Compound & Symmetry & System & Method & Result & observed \\
\hline
Ag & Im-3m, #229 & at a pressure of 5 GPa & r2SCAN & lattice parameter a 3.220 Å; theoretical density 10.73 g/cm^3; average nearest-neighbor distance 2.789 Å; minimum first-shell distance around Ag 2.789 Å; largest Ag–ligand distance in the first coordination shell 2.789 Å; (V − V_0)/V_0 -4.286 % & Ag (fcc, Fm-3m) at ambient pressure: density 10.51 g/cm³ \\
CrN4V2W & P-6m2, #187 & -3% uniaxial strain parallel to [0001] & r2SCAN & lattice parameter a 2.794 Å; lattice parameter c 10.35 Å; theoretical density 9.345 g/cm^3; average nearest-neighbor distance 2.057 Å; minimum first-shell distance around V 2.032 Å; largest V–ligand distance in the first coordination shell 2.086 Å & - \\